DFT results

Crystal, Space group, System, Theory, Volume [Å³/atom]
In2GaAlAs3P, Cm, +2% (001) biaxial strain, DFT-HSE06, 25.5
Fr2BaSrF6, Fm-3m, -1% biaxial strain in the (111) plane, DFT-HSE06, 24.1
Mg3MoP4, Pmn21, -0.5% uniaxial strain along [100], PET-OMAD-S (machine-learned potential), 23.4
WFe3Si2, P4/mmm, -0.75% [100] uniaxial strain, SevenNet-0 (machine-learned potential), 11.6